First-principles data

When andradite (Ca3Fe2Si3O12) is calculated with BLYP, the modulus of elasticity in shear (isotropic) is 72.0 GPa, the effective isotropic Young modulus Y is 182 GPa, the Poisson's ratio (polycrystalline average) is 0.264, the C11 is 229 GPa, the C12 is 77.8 GPa and the C13 is 77.8 GPa. As measured, it has a shear modulus of 90 GPa (andradite, garnet, single crystal, 298 K, 96 mol% andradite), a C11 of 289 GPa (andradite, garnet, single crystal, 298 K, 96 mol% andradite) and a C12 of 92 GPa (andradite, garnet, single crystal, 298 K, 96 mol% andradite).
When bixbyite indium oxide (Ia-3, No. 206) is calculated with PBE, the modulus of elasticity in shear (isotropic) is 57.0 GPa, the effective isotropic Young modulus Y is 151 GPa, the Poisson's ratio (polycrystalline average) is 0.324, the C11 is 221 GPa, the C12 is 104 GPa and the C13 is 104 GPa. In the lab, In2O3 (phase not stated) shows a Young's modulus of 160.03 GPa (film, 298 K, crystallised by plasma bombardment at -800 V bias, on glass, 30 nm indentation depth, nanoindentation).